DFT results

1. a single V adatom on Fe(100): RPBE (remark: functionals disagree on its spin) nearest-neighbor Fe distance at the lowest-energy site 2.41 Å, height above the topmost atom of the clean surface at the most stable adsorption site 1.38 Å, net Bader charge at the lowest-energy adsorption site 0.40 e, magnitude of the adatom's Hirshfeld magnetic moment (spin only) at the lowest-energy site 2.38 μB